First-principles data

diffusion of the As interstitial or interstitialcy in bulk diamond-cubic Si, charge 0 | DFT (r2SCAN) (remark: not checked against measurements) | migration barrier 0.16 eV
niobium boride NbB2 (space group P6/mmm), vacancy-assisted ruthenium migration, on Nb's site, paired with a vacancy of Nb | optB86b-vdW on r²SCAN geometries (remark: not checked against measurements; an upper bound; a lower path may be missing; activation energies built on it missed their lab check) | migration barrier (within the (001) plane) 4.67 eV | upper bound on the migration barrier (in all three dimensions) 7.65 eV | top of the highest hop in which the guest moves (above the lowest guest-vacancy pair) 2.68 eV
cobalt silicide CoSi2 (space group Fm-3m), diffusion of interstitial ruthenium | RPBE on r²SCAN geometries (remark: not checked against measurements) | migration barrier (in all three dimensions) 2.44 eV | solution energy at the highest saddle (against bulk Ru) 2.03 eV
tantalum nitride TaN (space group P-6m2), vacancy-assisted nickel migration, on N's site, paired with a vacancy of N | HSE06 on r²SCAN geometries (remark: not checked against measurements; a hybrid on so coarse a k-mesh is unreliable in a metal; activation energies built on it missed their lab check) | migration barrier (within the (001) plane) 3.56 eV
tantalum carbide TaC (space group Fm-3m), vacancy-assisted manganese migration, on C's site, paired with a vacancy of C | RPBE on r²SCAN geometries (remark: not checked against measurements; activation energies built on it missed their lab check) | migration barrier (in all three dimensions) 1.87 eV | top of the highest hop in which the guest moves (above the lowest guest-vacancy pair) 0.87 eV
NiAl (space group Pm-3m), Al migration by the vacancy mechanism, self-diffusion | PBEsol on r²SCAN geometries (remark: not checked against measurements; an upper bound; activation energies built on it missed their lab check) | migration barrier (in all three dimensions) 1.95 eV
the Al vacancy on fcc Al(111), in a larger cell of 150 sites, ideal cut | RPBE (remark: the same calculation in r2SCAN missed its lab check on pure metals' adatoms) | migration barrier 0.48 eV
wurtzite GaN (space group P63mc), Cl migration by the interstitial mechanism, path: the lowest for long-range travel within one plane, charge -1 | DFT (r2SCAN) (remark: not checked against measurements) | migration barrier 1.27 eV
silicon vacancy on the niobium/silicon-terminated (11-20) face of C40-type NbSi2, ideal cut, lowest-energy termination | DFT-PBEsol (remark: the same calculation in r2SCAN missed its lab check on pure metals' adatoms; its lowest form is Si vacancy plus Si on Nb's site plus Nb on Si's site; this ideal face wouldn't be stable in equilibrium) | migration barrier (along [001]) 1.89 eV | activation energy of diffusion, formation plus migration (along [001], stoichiometric crystal at 300 °C) 3.28 eV | migration barrier counted from the lowest metastable state on its path (along [001]) 1.76 eV
titanium silicide Ti5Si3 (space group P6_3/mcm), titanium self-interstitial | RPBE (remark: the same calculation in r2SCAN missed its lab check on diffusion in compounds; its lowest form is Ti on Si's site plus Si interstitial; uses lower magnetic states in which it wasn't relaxed) | migration barrier (along c) 0.76 eV | activation energy of diffusion, formation plus migration (along c, stoichiometric crystal at 300 °C) 3.26 eV | migration barrier counted from the lowest metastable state on its path (along c) 0.45 eV
Ta (space group Im-3m), Ru migration by the vacancy mechanism, on Ta's site, paired with a vacancy of Ta | DFT (r2SCAN) (remark: not checked against measurements) | migration barrier (in all three dimensions) 1.99 eV | top of the highest hop in which the guest moves (above the lowest guest-vacancy pair) 1.99 eV | solute-vacancy binding energy (positive if they attract) 0.27 eV
Nb (space group Im-3m), vacancy-assisted cobalt migration, on Nb's site, paired with a vacancy of Nb | PBEsol on r²SCAN geometries (remark: not checked against measurements) | migration barrier (in all three dimensions) 1.61 eV | top of the highest hop in which the guest moves (above the lowest guest-vacancy pair) 1.61 eV | solute-vacancy binding energy (positive if they attract) 0.32 eV
Si adatom on a FeB-type TiSi(010) surface terminated by both Si and Ti atoms, ideal cut | DFT-PBEsol (remark: the same calculation in r2SCAN missed its lab check on pure metals' adatoms; this ideal face wouldn't be stable in equilibrium) | migration barrier (along [001]) 1.91 eV | migration barrier (across [001]) 0.50 eV
AuAl (space group P21/m), interstitial Al, cell with β = 92° | DFT-PBEsol (remark: the same calculation in r2SCAN missed its lab check on diffusion in compounds; a lower path may exist) | migration barrier (across (100)) 0.51 eV | activation energy of diffusion, formation plus migration (across (100), stoichiometric crystal at 300 °C) 2.48 eV | migration barrier (along b) 0.12 eV | activation energy of diffusion, formation plus migration (along b, stoichiometric crystal at 300 °C) 2.09 eV | migration barrier (across (001)) 0.83 eV | activation energy of diffusion, formation plus migration (across (001), stoichiometric crystal at 300 °C) 2.80 eV
Ir (space group Fm-3m), vacancy-assisted silicon migration, on Ir's site, paired with a vacancy of Ir | RPBE on r²SCAN geometries (remark: not checked against measurements) | migration barrier (in all three dimensions) 1.56 eV | top of the highest hop in which the guest moves (above the lowest guest-vacancy pair) 0.09 eV | solute-vacancy binding energy (positive if they attract) 0.14 eV
monoclinic ZrO2 (space group P2_1/c), zirconium-vacancy-assisted migration of zirconium-site silicon, path: the lowest for long-range travel within one plane, charge -4 | hybrid DFT (HSE06) (remark: not checked against measurements) | migration barrier 4.75 eV
diffusion of the Ni self-interstitial along the Σ3 (111)[1-10] symmetric tilt grain boundary in fluorite NiSi2 | DFT-PBEsol (remark: not checked against measurements) | migration barrier (along [1-10]) 0.68 eV | migration barrier (along [11-2]) 0.68 eV
W, migration of the tungsten vacancy, path: a nearest-neighbour hop | DFT (r2SCAN) (remark: a loosely converged saddle) | migration barrier 1.94 eV
rutile SnO2, diffusion of interstitial manganese, path: the lowest for long-range travel along one line, charge +3 | hybrid DFT (HSE06) (remark: not checked against measurements) | migration barrier 0.64 eV | migration volume (positive if pressure raises the barrier) 1.9 Å³
titanium silicide TiSi2 (space group Fddd), diffusion of interstitial germanium, axes a < b < c | DFT (r2SCAN) (remark: not checked against measurements) | migration barrier (along [100]) 0.65 eV | migration barrier (in all three dimensions) 0.94 eV | solution energy at the highest saddle (against bulk Ge) 3.30 eV
Ni vacancy on Ni/Si-terminated δ-Ni2Si(001), ideal cut, lowest-energy termination | DFT-PBEsol (remark: the same calculation in r2SCAN missed its lab check on pure metals' adatoms; a lower path may exist; a lower form of the defect may exist; this ideal face wouldn't be stable in equilibrium) | migration barrier (across [010]) 1.72 eV | activation energy of diffusion, formation plus migration (across [010], stoichiometric crystal at 300 °C) 2.17 eV
Ti3SiC2 (space group P6_3/mmc), vacancy-assisted copper migration, on Si's site, paired with a vacancy of Si | DFT (r2SCAN) (remark: not checked against measurements; activation energies built on it missed their lab check) | migration barrier (within the (001) plane) 0.74 eV | top of the highest hop in which the guest moves (above the lowest guest-vacancy pair) 0.52 eV
polar orthorhombic HfO2 (space group Pca2_1), diffusion of interstitial boron, path: the lowest for long-range travel along one line, charge +3 | DFT (r2SCAN) (remark: not checked against measurements) | migration barrier 0.74 eV
tantalum silicide TaSi2 (space group P6_222), vacancy-assisted silver migration, on Ta's site, paired with a vacancy of Ta | DFT (r2SCAN) (remark: not checked against measurements; an upper bound; a lower path may be missing; activation energies built on it missed their lab check) | migration barrier (in all three dimensions) 5.63 eV | top of the highest hop in which the guest moves (above the lowest guest-vacancy pair) 3.77 eV